Computed values

Calculations on neutral Te on the Zn site in rhombohedral HgZnSeTe (space group R3m) (28-atom supercell, referenced to the pure elements) with DFT (LDA) (remark: doubtful) yield a defect formation energy of 1.8 eV. Calculations on neutral As on the Sb site in orthorhombic In2AlAs2Sb (space group Imm2) (30-atom supercell, referenced to the pure elements) with PBEsol+D3(BJ) (remark: doubtful: it includes the strain energy of another functional's geometry) yield a defect formation energy of -0.2 eV.